MgZnS₂ [Pna2₁] | HSE06 | calculated energy gap: 4.0 eV
Sc₂ZrAs₂Se [Immm] | r2SCAN+rVV10 | E_f: -1.6 eV atom⁻¹
(101̄0) CaSn₅ surface [P3̄m1] | r2SCAN | workfunction: 4.0 eV
V₂ReTc [Fm3̄m], spin-orbit: if heavy | the Boltzmann equation for a metal (on r2SCAN's electron-phonon coupling, with PBEsol's spin-orbit correction) | ρ_ph(300 K): 10.86 uOhm cm | r2SCAN electron-phonon resistivity at room temperature in the lowest-resistivity direction, including any SOC correction: 10.86 uOhm cm | ρ_max/ρ_min over directions (r2SCAN, SOC-corrected where applicable): 1.00 | r2SCAN electron mean free path at room temperature, including any spin-orbit correction: 17.7 nm | τ_Drude (300 K, r2SCAN, SOC-corrected where applicable): 23.4 fs | r2SCAN resistivity of a square wire of width 8 nm at room temperature, including any spin-orbit correction: 31.2 uOhm cm